Crystal  System  Method  Remark  Result
amorphous Si3N4 with 4.3 NH2 and 4.3 NH per 100 Å² of surface  reaction [C2H3O2]* + Ru(dmpd)2 → dmpd* + [C2H3O2]Ru(dmpd) (Ru(dmpd)2 = bis(2,4-dimethylpentadienyl)ruthenium) at a full inhibitor layer of acetic acid (bound by AcOH + NH2* → C2H3O2* + NH3; 4.3 per nm²), 1.16 nm² cell, gas at 10 Pa  transition-state theory on ωB97M-V//r2SCAN+rVV10  not checked against measurements; from a constrained structure, not a true saddle; its edge-sharing tetrahedra may be unusually reactive; one patch of a glass that a learned potential made; the final products' energy is unknown; the slab has a lower form; with estimated vibrations  log10 of the net turnover frequency in s⁻¹ at 150 °C, neglecting competing reactions -58.1; log10 of the net turnover frequency in s⁻¹ at 250 °C, neglecting competing reactions -47.4; log10 of the net turnover frequency in s⁻¹ at 350 °C, neglecting competing reactions -40.1
bare Co(0001) surface  reaction Hf(NMe2)4 → C8H23HfN4* + H* (by C-H scission; Hf(NMe2)4 = tetrakis(dimethylamido)hafnium) at a full inhibitor layer of acetylacetone (enol) (bound by Hacac → C5H7O2* + ½ H2; 2.7 per nm²), 1.47 nm² cell, gas at 10 Pa  transition-state theory on optB88-vdW//r2SCAN+rVV10  not checked against measurements; a product has no bond to the surface, and might desorb; assumes that the H is carried off; from a constrained structure, not a true saddle; the inhibitors move aside, over an unknown barrier; with estimated vibrations  log10 of the net turnover frequency in s⁻¹ at 150 °C, neglecting competing reactions -12.0; log10 of the net turnover frequency in s⁻¹ at 250 °C, neglecting competing reactions -10.7; log10 of the net turnover frequency in s⁻¹ at 350 °C, neglecting competing reactions -9.9
amorphous HfO2 with 6.7 OH per nm²  reaction O-H* + HfCp2Me2 → O-Hf(C5H5)Me2* + CpH (HfCp2Me2 = bis(cyclopentadienyl)dimethylhafnium) at a full inhibitor layer of bis(dimethylamino)dimethylsilane (bound by SiMe2(NMe2)2 + H* → SiC4H12N* + C2H7N; 1.7 per nm²), less one molecule per cell,, 1.19 nm² cell, gas at 10 Pa  transition-state theory on ωB97M-V//r2SCAN+rVV10  not checked against measurements; from a constrained structure, not a true saddle; includes a rearrangement of the surface; one patch of a glass that a learned potential made; with estimated vibrations  log10 of the net turnover frequency in s⁻¹ at 150 °C, neglecting competing reactions -15.1; log10 of the net turnover frequency in s⁻¹ at 250 °C, neglecting competing reactions -12.2; log10 of the net turnover frequency in s⁻¹ at 350 °C, neglecting competing reactions -10.6
dried amorphous SiO2 surface exposing strained Si sites (free OH density 1.4 nm⁻²)  reaction O-H* + Ru(tmm)(CO)3 → O-Ru(CO)3(tmm·H)* (Ru(tmm)(CO)3 = tricarbonyl(trimethylenemethane)ruthenium), 1.45 nm² cell, gas at 10 Pa  transition-state theory on HSE06-D3(BJ)//r2SCAN+rVV10  r2SCAN+rVV10 missed its lab check on sticking probabilities; a lower path may exist; one patch of a glass that a learned potential made; the product can fall back, so it assumes a further step that takes 1 s; the saddle covers only part of the step; the saddle may be that of another motion; the slab has a lower form  log10 of the net turnover frequency in s⁻¹ at 150 °C, neglecting competing reactions -5.0; log10 of the net turnover frequency in s⁻¹ at 250 °C, neglecting competing reactions -6.7; log10 of the net turnover frequency in s⁻¹ at 350 °C, neglecting competing reactions -7.8; log10 of the net turnover frequency in s⁻¹ at 450 °C, neglecting competing reactions -8.6
bare Ru(0001)  reaction Ru(tmm)(CO)3 → Ru(tmm)(CO)2* + CO* (Ru(tmm)(CO)3 = tricarbonyl(trimethylenemethane)ruthenium) at a full inhibitor layer of pyridine (bound by pyridine → pyridine*; 2.5 per nm²), less one molecule per cell,, 1.57 nm² cell, gas at 10 Pa  transition-state theory on optB88-vdW//r2SCAN+rVV10  not checked against measurements; with estimated vibrations  log10 of the net turnover frequency in s⁻¹ at 150 °C, neglecting competing reactions 4.2; log10 of the net turnover frequency in s⁻¹ at 250 °C, neglecting competing reactions 4.2; log10 of the net turnover frequency in s⁻¹ at 350 °C, neglecting competing reactions 4.1
H-terminated Si(100)-(2×1), one H per surface dimer atom  reaction Si-H* + Hf(MeCp)2Me(OMe) → Si-Hf(MeCp)2(OMe)* + CH4 (Hf(MeCp)2Me(OMe) = methoxo(methyl)bis(methylcyclopentadienyl)hafnium), 1.18 nm² cell, gas at 10 Pa  transition-state theory on optB88-vdW//r2SCAN+rVV10  r2SCAN+rVV10 missed its lab check on sticking probabilities; with estimated vibrations  log10 of the net turnover frequency in s⁻¹ at 150 °C, neglecting competing reactions -8.6; log10 of the net turnover frequency in s⁻¹ at 250 °C, neglecting competing reactions -7.3; log10 of the net turnover frequency in s⁻¹ at 350 °C, neglecting competing reactions -6.3; log10 of the net turnover frequency in s⁻¹ at 450 °C, neglecting competing reactions -5.7
amorphous Ta2O5 surface bearing 4.7 OH groups per nm²  reaction MoCl5 → MoCl4* + Cl* at a full inhibitor layer of (dimethylamino)trimethylsilane (bound by SiMe3(NMe2) + H* → SiC3H9* + C2H7N; 3.9 per nm²), 1.27 nm² cell, gas at 10 Pa  transition-state theory on HSE06-D3(BJ)//r2SCAN+rVV10  not checked against measurements; from a constrained structure, not a true saddle; includes a rearrangement of the surface; one patch of a glass that a learned potential made; the final products' energy is unknown; the slab has a lower form; with estimated vibrations  log10 of the net turnover frequency in s⁻¹ at 250 °C, neglecting competing reactions -27.8; log10 of the net turnover frequency in s⁻¹ at 400 °C, neglecting competing reactions -21.6; log10 of the net turnover frequency in s⁻¹ at 550 °C, neglecting competing reactions -17.6
amorphous Al2O3 with 7.2 OH per nm²  reaction O-H* + Mo(MeCp)(CO)2(NO) → O-Mo(CO)2(NO)* + MeCpH (Mo(MeCp)(CO)2(NO) = dicarbonyl(methylcyclopentadienyl)(nitrosyl)molybdenum) at a full inhibitor layer of acetic acid (bound by AcOH + OH* → C2H3O2* + H2O; 5.4 per nm²), 1.11 nm² cell, gas at 10 Pa  transition-state theory on rev-vdW-DF2//r2SCAN+rVV10  not checked against measurements; one patch of a glass that a learned potential made; the reference layer relaxed to a lower form; the slab has a lower form; with estimated vibrations  log10 of the net turnover frequency in s⁻¹ at 150 °C, neglecting competing reactions -32.5; log10 of the net turnover frequency in s⁻¹ at 250 °C, neglecting competing reactions -26.7; log10 of the net turnover frequency in s⁻¹ at 350 °C, neglecting competing reactions -22.8
bare Cu(111) surface  reaction EtI → C2H4I* + H* (by C-H scission; EtI = iodoethane), 0.88 nm² cell, gas at 10 Pa  transition-state theory on r2SCAN+rVV10  this method missed its lab check on sticking probabilities; a lower path may exist; assumes that the H is carried off; with estimated vibrations  log10 of the net turnover frequency in s⁻¹ at 150 °C, neglecting competing reactions -5.5; log10 of the net turnover frequency in s⁻¹ at 250 °C, neglecting competing reactions -4.2; log10 of the net turnover frequency in s⁻¹ at 350 °C, neglecting competing reactions -3.2; log10 of the net turnover frequency in s⁻¹ at 450 °C, neglecting competing reactions -2.5
bare Mo(110) surface  reaction C3H7Si* → C3H7* + Si* at a full inhibitor layer of trichloro(propyl)silane (bound by Si(nPr)Cl3 → SiC3H7* + 3 Cl*; 2.0 per nm²), 1.54 nm² cell  transition-state theory on optB88-vdW//r2SCAN+rVV10  r2SCAN+rVV10 missed its lab check on layers' densities and losses; other bonds change too; the product can fall back, so it assumes a further step that takes 1 s; the products may lie far above their lowest places  log10 of the net turnover frequency in s⁻¹ at 150 °C, neglecting competing reactions -16.1; log10 of the net turnover frequency in s⁻¹ at 250 °C, neglecting competing reactions -13.0; log10 of the net turnover frequency in s⁻¹ at 350 °C, neglecting competing reactions -10.9; log10 of the net turnover frequency in s⁻¹ at 450 °C, neglecting competing reactions -9.4
bare W(110) surface  reaction Mo(CO)6 → Mo(CO)5* + CO* at a full inhibitor layer of butanal (bound by butanal → C4H7O* + ½ H2; 4.0 per nm²), less one molecule per cell,, 1.48 nm² cell, gas at 10 Pa  transition-state theory on rev-vdW-DF2//r2SCAN+rVV10  not checked against measurements; an upper limit; with estimated vibrations  log10 of the net turnover frequency in s⁻¹ at 150 °C, neglecting competing reactions 4.2; log10 of the net turnover frequency in s⁻¹ at 250 °C, neglecting competing reactions 4.2; log10 of the net turnover frequency in s⁻¹ at 350 °C, neglecting competing reactions 4.1
bare TiN(100)  reaction Zr(NMe2)4 → Zr(NMe2)3* + NMe2* (Zr(NMe2)4 = tetrakis(dimethylamido)zirconium), 1.16 nm² cell, gas at 10 Pa  transition-state theory on r2SCAN+rVV10  this method missed its lab check on sticking probabilities; crowded by its periodic images; the product can fall back, so it assumes a further step that takes 1 s; with estimated vibrations  log10 of the net turnover frequency in s⁻¹ at 150 °C, neglecting competing reactions -8.1; log10 of the net turnover frequency in s⁻¹ at 250 °C, neglecting competing reactions -6.9; log10 of the net turnover frequency in s⁻¹ at 350 °C, neglecting competing reactions -6.0; log10 of the net turnover frequency in s⁻¹ at 450 °C, neglecting competing reactions -5.4
bare Pt(111) surface  reaction [C4H9S]* + Hf(NMe2)4 → NMe2* + [C4H9S]Hf(NMe2)3 (Hf(NMe2)4 = tetrakis(dimethylamido)hafnium) at a full inhibitor layer of butanethiol (bound by BuSH → C4H9S* + ½ H2; 5.4 per nm²), 1.67 nm² cell, gas at 10 Pa  transition-state theory on r2SCAN+rVV10  not checked against measurements; a surface atom is drawn up, over an unknown barrier; an inhibitor lifts off the surface, over an unknown barrier; from a constrained structure, not a true saddle; the final products' energy is unknown; with estimated vibrations  log10 of the net turnover frequency in s⁻¹ at 150 °C, neglecting competing reactions -39.3; log10 of the net turnover frequency in s⁻¹ at 250 °C, neglecting competing reactions -33.0; log10 of the net turnover frequency in s⁻¹ at 350 °C, neglecting competing reactions -28.6
monoclinic ZrO2(-111), hydroxylated (4.5 bridging OH per nm²)  reaction O-H* + HfCl4 → O-HfCl3* + HCl at a full inhibitor layer of butanethiol (bound by BuSH + OH* → C4H9S* + H2O; 3.0 per nm²), less one molecule per cell,, 1.33 nm² cell, gas at 10 Pa  transition-state theory on optB88-vdW//r2SCAN+rVV10  not checked against measurements; from a constrained structure, not a true saddle; the products lie above the transition state; with estimated vibrations  log10 of the net turnover frequency in s⁻¹ at 150 °C, neglecting competing reactions 1.3; log10 of the net turnover frequency in s⁻¹ at 250 °C, neglecting competing reactions 3.8; log10 of the net turnover frequency in s⁻¹ at 350 °C, neglecting competing reactions 4.1